First-principles data

## pristine p(2×2)-reconstructed Ge(100) with buckled dimers, surface Ge atom (bonded to 3 Ge, and to N of the adsorbate; 0.3 Å below the adsorbate-free surface's top heavy atom) beside reacted Ta(NMe2)5 (split into C8H24N4Ta (on Ge) and C2H6N (on Ge)), adsorbate coverage of 0.78 per nm²
HSE06 ΔSCF on r²SCAN+rVV10 geometries results
remark: its lab check passed, but had no case like this; a 3p hole stands in for the 3d one; other products may be lower
Ge 3d5/2 binding energy (referenced to the vacuum level of the adsorbate-free surface, calibrated to one measured line): 33.81 eV
Ge 3d5/2 chemical shift referenced to the substrate's own Ge 3d5/2 line: -0.02 eV

## bare Ta(110) slab, Ge atom (in GeH; bonded to H, and to 4 Ta of the surface) of reacted GeH4 (split into GeH (on Ta) and 3 × H (on Ta)), adsorbate coverage of 0.81 per nm²
r²SCAN ΔSCF on r²SCAN+rVV10 geometries results
remark: its lab check passed, but had no case like this; a 3p hole stands in for the 3d one; other products may be lower
Ge 3d5/2 core-level binding energy (CLBE, Fermi-level reference, aligned to one measured peak): 28.04 eV

## dimerized (100) face of Si0.5Ge0.5, each dimer carrying OH on its silicon atom and H on its germanium atom, with the OH groups zigzagging from side to side along the row, surface Ge atom (bonded to H and 2 Ge, and to F of the adsorbate; 1.4 Å below the adsorbate-free surface's top heavy atom) beside reacted XeF2 (split into Xe (with no bond to the surface), F (on Ge) and F (on Si)), adsorbate coverage of 0.82 per nm²
HSE06 ΔSCF on r²SCAN+rVV10 geometries results
remark: its lab check passed, but had no case like this; one random arrangement of the alloy; a 3p hole stands in for the 3d one; other products may be lower
Ge 3d5/2 binding energy (referenced to the vacuum level of the adsorbate-free surface, calibrated to one measured line): 34.58 eV
Ge 3d5/2 chemical shift referenced to the substrate's own Ge 3d5/2 line: 1.16 eV